## transition state of the gas-phase reaction RuO4 + SiH3OH → RuO3(OSiH3)(OH), singlet path; second reactant: a molecular model of a lone silanol, in its smallest model; surface modeled: silica
ωB97X-D3(BJ) results
imaginary-mode wavenumber (magnitude): 1030 cm⁻¹
q_Hirshfeld (first reactant fragment): 0.15 e

## wurtzite AlN with Sc on 16.7% of the cation sites, with the dopants confined to every second basal plane, stress-free, Al40Sc8N48 cell, uniform polarization reversal through the layered hexagonal structure
HSE06 on r2SCAN+rVV10 geometries results
remark: not checked against measurements
energy barrier to polarisation reversal, ΔEb: 154.5 meV per formula unit

## gas-phase reaction Co(CO)2(NO)(SMe2) → Co(CO)2(NO) + Me2S
ωB97M(2)//PBE0-D3(BJ) results
remark: this method missed its lab check
DH_298 (bond dissociation enthalpy): 173.8 kJ mol⁻¹

## Os2Al3 in I4/mmm, randomly placed Al vacancies, 6.0 per 100 lattice sites, or 10% of the Al sites
r2SCAN on PBEsol geometries results
approximate percentage of the projected density of states at EF on Al atoms: 3 %
approximate percentage of the projected density of states at EF on Os atoms: 97 %